| Formula | Symmetry | System | Method | Remark | Result |
|---|---|---|---|---|---|
| 4H-SiC | - | point defect Co_Si, 4H polytype, charge 0, spin 1/2, on the hexagonal site of Si, about Cs symmetry, nucleus: Co with 4 C at 1.92 to 1.96 Å, part of the defect and with the most spin | HSE06 | not checked against measurements; may be spin-contaminated | ⁵⁹Co NQCC -101 MHz; EFG asymmetry (Vxx − Vyy)/Vzz 0.05 |
| monoclinic HfO2 | P21/c, no. 14 | point defect Co_Hf, charge -1, spin 2, about C1 symmetry, nucleus: Co with 5 O at 1.92 to 2.26 Å, part of the defect and with the most spin | r2SCAN on HSE06 geometries | not checked against measurements; the sign means little, as η is near 1 | ⁵⁹Co NQCC 156 MHz |